DFT results

HSE06 on r2SCAN geometries gives an O atom (bonded to 2 Ga and 1 Zn at 1.85 to 2.04 Å) in amorphous Ga-Zn-O with Ga:Zn = 1:2 (non-defective cell, melt-quench realization 4) (remark: such values missed their lab check; a learned potential made the glass) a quadrupole coupling C_Q of ¹⁷O of 5.12 MHz.

r2SCAN meta-GGA predicts that an O atom (bonded to 3 In and 1 Ga; 2.55 Å from the defect) at interstitial H (charge +1; as a hydroxyl; nearest metals Ga at 2.4 Å, Zn at 2.4 Å, Zn at 2.6 Å, In at 2.6 Å and In at 2.7 Å) in amorphous InGaZnO_x (In/Ga/Zn molar ratio 3/2/1) (remark: such values missed their lab check; a learned potential made the glass; the sign means little, as η is near 1) has a quadrupole coupling C_Q of ¹⁷O of 3.46 MHz and a field-gradient asymmetry η of 0.93.

r2SCAN meta-GGA gives an O atom (bonded to 4 In; 2.79 Å from the defect) at interstitial H (charge +1; as a hydroxyl; nearest metals Ga at 2.4 Å, Ga at 2.7 Å, In at 2.8 Å, In at 2.8 Å and In at 2.8 Å) in amorphous In-Ga-O with In:Ga = 1:1 (remark: such values missed their lab check; a learned potential made the glass) a quadrupole coupling C_Q of ¹⁷O of 1.30 MHz and a field-gradient asymmetry η of 0.67.

HSE06 on r2SCAN geometries gives an O atom (bonded to 2 In, 1 Ga and 1 Zn at 1.85 to 2.28 Å) in amorphous InGaZnO_x (In/Ga/Zn molar ratio 5/1/6) (non-defective cell, melt-quench realization 7) (remark: such values missed their lab check; a learned potential made the glass) a quadrupole coupling C_Q of ¹⁷O of -2.04 MHz.

LAK on r2SCAN geometries gives an O atom (bonded to 3 In and 1 Ga; 2.70 Å from the defect) at an O vacancy holding one H (charge -1; as H on metal; the missing O was bonded to 2 In and 1 Ga; nearest metals In at 1.8 Å, In at 1.8 Å, Ga at 2.1 Å, In at 3.1 Å and Ga at 3.2 Å) in amorphous In-Ga-Zn oxide (In:Ga:Zn = 4:2:3) (remark: such values missed their lab check; a learned potential made the glass; it may ionize in a larger cell; metals trap two of the electrons, and in HSE06 such forms are almost never as stable as charge +1) a quadrupole coupling C_Q of ¹⁷O of -2.32 MHz.

HSE06 on r2SCAN geometries gives an O atom (bonded to 1 In and 2 Ga; 3.63 Å from the defect) at two interstitial H from a split H2 (charge 0; as one H on metal and a hydroxyl; the metals nearest to either H are Zn at 1.6 Å, Zn at 1.9 Å, Ga at 2.3 Å, Zn at 2.5 Å and In at 2.7 Å) in amorphous In-Ga-Zn oxide (In:Ga:Zn = 3:1:2) (remark: such values missed their lab check; a learned potential made the glass; includes a lasting rearrangement of the glass) a quadrupole coupling C_Q of ¹⁷O of 5.84 MHz.

HSE06 on r2SCAN geometries gives an O atom (bonded to 2 In and 2 Zn at 2.02 to 2.08 Å) in amorphous In-Zn-O with In:Zn = 1:2 (non-defective cell, melt-quench realization 6) (remark: such values missed their lab check; a learned potential made the glass) a quadrupole coupling C_Q of ¹⁷O of 2.63 MHz.

r2SCAN meta-GGA gives an O atom (of a hydroxyl; neighbours Ga at 1.96 Å (which has 5 O), Ga at 2.09 Å (5 O), In at 2.19 Å (6 O); H at 0.989 Å; 0.99 Å from the defect) at interstitial H (charge +1; as a hydroxyl; nearest metals Ga at 2.6 Å, Ga at 2.6 Å, In at 2.7 Å, Zn at 2.8 Å and Ga at 2.8 Å) in amorphous InGaZnO_x (In/Ga/Zn molar ratio 2/3/1) (remark: such values missed their lab check; a learned potential made the glass; includes a lasting rearrangement of the glass) a quadrupole coupling C_Q of ¹⁷O of -4.73 MHz and a field-gradient asymmetry η of 0.41.